Li2VMoO4 (C2/m), (010) surface, 5.5 Å film; DFT (PBEsol); mean nearest-neighbour distance 1.921 Å; distance between the top and bottom atomic planes of the slab 4.239 Å; shortest interatomic distance d_min 1.851 Å
Mo2SSe3 (Pmn21), sheet, 2 layers; PBE+D3(BJ); mean nearest-neighbour distance 2.464 Å; vertical distance between the top and bottom atoms 9.726 Å; average interlayer spacing 6.323 Å
TaMoN2, (10-10) film, about 8 Å thick, with As for the outermost N; DFT (PBE); mean nearest-neighbour distance 2.231 Å; vertical distance between the top and bottom atoms 8.415 Å; minimum distance d_min from a substitution site to any atom in the rest of the slab 2.706 Å
Si3CGe2 (#156), (11-20)-oriented surface, 9.1 Å thick layer; DFT (PBEsol); mean nearest-neighbour distance 2.145 Å; distance between the top and bottom atomic planes of the slab 8.656 Å; shortest interatomic distance d_min 1.819 Å